DFT results

| Compound | Symmetry | System | Theory | Remark | Result |
|---|---|---|---|---|---|
| Ge(100)-(2×1), with one Cl on each dimer atom | - | etch step Cl2(g) → Cl (held as an anion, near the surface but with no covalent bond to it) + Cl (on the site's own Ge and its neighbour Ge), with the surface's Ge-Ge parted (the first reaction of Cl2 near the Ge-Ge back bond of (*Ge)2(*GeCl)GeCl), 1.28 nm² cell | r2SCAN+rVV10 | the saddle covers only part of the step | zero-point correction to the activation barrier from the adsorbed state -0.01 eV; ZPVE correction to the saddle-point energy relative to isolated reactants 0.01 eV |
| S at the Σ3 (111)[1-10] symmetric tilt grain boundary (coherent twin) in fcc Ir | - | 1.3 solute atoms per nm² | RPBE | the same calculation in r2SCAN missed its lab check | E_seg at the most stable site (reference: most stable site in bulk Ir, negative = bound) -0.19 eV |
| Al2O3(0001) (α phase, clean surface) | - | ordered monolayer of the thiol C8H18S (R-SH → RS* + H*, R = octyl, H* on a surface anion), 5.11 molecules per nm², 1 per cell | optB88-vdW on rev-vdW-DF2 geometries | this kind of calculation missed its lab check; such changes were mostly too negative | ΔΦ (vacuum level shift, no band bending) 0.73 eV |
| the reaction cyclo[CH(SiI2)CHCHCHCH]* → cyclo[CH(SiI)CHCHCHCH]* + I* on Si-terminated Mo3Si(110) | - | - | harmonic transition-state theory on r2SCAN+rVV10//rev-vdW-DF2 | the same calculation in rev-vdW-DF2 missed its lab check on barriers | log10 of the rate constant of the forward reaction in s⁻¹ at 200 °C 9.1; log10 of the rate constant of the forward reaction in s⁻¹ at 300 °C 9.7; log10 of the rate constant of the forward reaction in s⁻¹ at 400 °C 10.1; log10 kb (s⁻¹ per site, unit coverages) at 300 °C 10.7 |
| tetragonal PSn | - | - | LAK | not checked against measurements | total Fermi surface area, summed over both spins 23.9 Å⁻²; vF (Fermi-surface average) 14.3 ×10⁵ m/s; g(EF), electronic density of states per atom at the Fermi level 0.238 states/(eV atom) |
| tetragonal P42/nmc Hf0.5Zr0.5O2 with Ga substituting 12.5% of the cation sites and charge-compensating vacancies on 3.12% of the O sites | - | clamped to the polar phase's (001) plane at 0% biaxial strain, in its own lowest orientation, one quasi-random Hf14Zr14Ga4O62 cell | HSE06 on r2SCAN+rVV10 geometries | not checked against measurements; the tetragonal cell is distorted, and is tetragonal only on average | calculated bandgap (counting any defect levels) 5.40 eV |
| Si(111):H with one H per top Si | - | etch step (*Si)3SiH + HF(g) + HF(g) → (*Si)3SiF + HF(g) + H2(g) (HF replacing H, with a second HF as the proton's relay), 1.15 nm² cell | rev-vdW-DF2//r2SCAN+rVV10 | r2SCAN+rVV10 missed its lab check on barriers | activation energy from the adsorbed state 1.17 eV; TS energy relative to separated reactants 0.71 eV; reverse reaction barrier with the products still adsorbed 2.01 eV |
| o-HfO2 | Pca21 | Ta_{Hf} defect, net spin 0 μB at charge -3 and 1 μB at charge -4 | DD-r2SCAN | such values missed their lab check | vertical photoionization energy for electron emission from charge state -4 2.22 eV; vertical luminescence energy for valence-band hole capture, initial defect charge -4 4.65 eV |
| Al(CH3) on Ni(111) | - | - | optB88-vdW//rev-vdW-DF2 | the same calculation in rev-vdW-DF2 missed its lab check | formation energy E_f with respect to solid aluminum and gaseous CH4 and H2 -1.07 eV |
| polar o-HfO2 co-doped on the cation sublattice with In (6.25%) and Ta (6.25%) | - | stress-free, one quasi-random Hf28In2Ta2O64 cell, single domain, axis 1 the long one and 3 along the polarization as counted from fluorite | r2SCAN+rVV10 | not checked against measurements | elastic stiffness C44 97 GPa; elastic stiffness C55 95 GPa; elastic stiffness C66 136 GPa |
| vacuum-separated ZrO2 (011) slab containing 8 cation layers and constructed from the monoclinic structure (space group P21/c) | - | with 1 × (O replaced by NH) on each face per 38 Å² cell | one-shot HSE06 on r2SCAN+rVV10 orbitals and geometries | not checked against measurements; sensitive to the arrangement of H | ionization energy shift with respect to the bare film (referenced to the bulk band edge, average of both faces) 0.04 eV |
| gas-phase abstraction Cu(iPr-amd) + CH3 → Cu(CH3CH(CH3)NC(CH3)NC(CH3)CH3) + CH4 | - | iPr-amd: N,N'-diisopropylacetamidinate | ωB97X-D3(BJ) | - | ΔS of reaction at 1 bar and 298 K -12.5 J/(mol K); ΔZPE of reaction 6.2 kJ/mol |
| the gas-phase dissociative electron attachment e⁻ + IrF → Ir + F⁻ | - | - | B2GP-PLYP-D3(BJ)//ωB97X-D3(BJ) | not checked against measurements; includes a large, rough spin-orbit shift | 0 K thermochemical threshold energy 0.64 eV |
| gas-phase dissociative ionization e⁻ + Hf(OEt) → Hf⁺ + OEt + 2 e⁻ | - | - | B2GP-PLYP-D3(BJ)//ωB97X-D3(BJ) | not checked against measurements; an atom's spin-orbit lowering may be too small; a structure keeps a stray imaginary mode | 0 K thermochemical threshold energy 11.80 eV |
| Fe + I system (two neutral atoms in free space) | - | lowest electronic state found, relative to the separate atoms | scalar-relativistic Hartree-Fock | not checked against measurements | interaction energy at a separation of 0.3 Å 8585.1 eV; interaction energy at a separation of 0.35 Å 5806.0 eV; interaction energy at a separation of 0.4 Å 4071.3 eV; interaction energy at a separation of 0.45 Å 2934.1 eV; interaction energy at a separation of 0.5 Å 2108.3 eV; interaction energy at a separation of 0.6 Å 1134.8 eV |
| 4H-CSi | - | (B_{Si} + P_{Si}) complex, in its lowest form at each charge | DD-r2SCAN | not checked against measurements | relaxation volume in charge state 0 -8.8 Å^3; dE_f/dε for biaxial strain in the (001) plane, tension positive, q = 0 242 meV/%; lowest slope of formation energy vs. tensile strain among defect orientations, uniaxial stress along [100], charge 0 95 meV/%; dE_f/dε for uniaxial stress ∥ [100] (ε > 0 in tension, q = 0, max. over orientations) 98 meV/% |
| the gas-phase dissociation Nb(OH)3 → Nb(OH)2 + OH | - | - | PBE0-D3(BJ)//ωB97X-D3(BJ) | not checked against measurements; a ground state's spin is unsure | energy required to break the bond at T = 0 K 4.22 eV |
| N_O in amorphous In-Zn oxide (In:Zn = 5:1) | - | at an O site originally bonded to In at 2.04 Å, In at 2.11 Å, In at 2.15 Å | DD-PBE0 | a learned potential made the glass; not checked against measurements, and a related check on crystals missed; one site in one model | energy change on filling the oxygen vacancy from ½N2 (charge 0 before and -1 after, Fermi level at the conduction band edge, negative if favourable) 0.96 eV; energy change on filling the oxygen vacancy from ½N2 (charge +2 before and -1 after, Fermi level at the conduction band edge, negative if favourable) 0.97 eV |
| the gas-phase reaction Ru(C2H5)Cp(CO) + C6H5OH → RuH(OC6H5)(C2H5)Cp(CO) | - | second reactant: a molecular model of a phenolic hydroxyl; surface modeled: an oxidised carbon mask, or a resist | PW6B95-D3(BJ)//ωB97X-D3(BJ) | not checked against measurements | enthalpy barrier at 298 K with respect to the free reactants on the singlet potential energy surface 87.3 kJ/mol |
| conversion of one Mo(CO)6(g) with 3 H2O2(g) to Mo(s), releasing 3 CO2(g), 3 CO(g) and 3 H2O(g) | - | - | r2SCAN+rVV10//rev-vdW-DF2 | this method missed its lab check, putting depositions too far uphill | electronic reaction energy ΔEr -7.87 eV; reaction free energy ΔG(T = 200 °C, pi = 1 bar for each gas) -11.17 eV; reaction free energy ΔG(T = 300 °C, pi = 1 bar for each gas) -11.82 eV; reaction free energy ΔG(T = 400 °C, pi = 1 bar for each gas) -12.45 eV |
| orthorhombic Hf0.5Zr0.5O2(100)/amorphous SiO2 stack | - | Zr atom (bonded to 7 O at 2.02 to 2.31 Å; 2.2 Å from the defect's centre; 6.3 Å into the orthorhombic Hf0.5Zr0.5O2 from the interface) at an O vacancy (charge +2; 5.7 Å into the orthorhombic Hf0.5Zr0.5O2 from the interface) in a stack | PBEsol ΔSCF on HSE06 geometries | atoms' shifts narrowly missed their lab check; one small model of the interface; the alloy is an ordered stand-in; atoms move off their sites; the defect has rebonded away from its first site | core-level Zr 3d binding-energy shift (relative to the mean line inside the orthorhombic Hf0.5Zr0.5O2 without the defect) 0.40 eV; initial-state part of the Zr 3d shift (relative to the mean line inside the orthorhombic Hf0.5Zr0.5O2 without the defect) 0.44 eV; final-state (screening) component of the Zr 3d binding-energy shift with respect to the mean peak position inside the orthorhombic Hf0.5Zr0.5O2 without the defect -0.04 eV |
| amorphous Si3N4 with 4.3 NH2 and 4.3 NH per nm², with adsorbed TaCl5 | - | coverage 0.86 per nm², intact | r2SCAN+rVV10 | one small patch, and a learned potential made the glass; the surface is metastable, as it has a lower form; a bond of the surface opens | net Bader charge of the adsorbate -0.36 e; vacuum level shift upon adsorption 1.87 eV |
| gaseous VBr4 | - | name: vanadium tetrabromide | ωB97M-V without VV10//ωB97X-D3(BJ) | - | μ 0.00 D |
| wurtzite GaN | - | (Al_{Ga} + Vac_{Ga}) complex, charge 0, spin 3/2, about Cs symmetry, nucleus: Ga with 4 N at 1.92 to 1.96 Å, 1.92 Å from the atom with the most spin, mean of 2 alike, the higher in isotropic coupling's size of 2 such | DD-PBE0 on HSE06 geometries | - | ⁶⁹Ga quadrupolar coupling constant CQ 8.23 MHz; Voronoi atomic spin population ρ -0.004 electrons |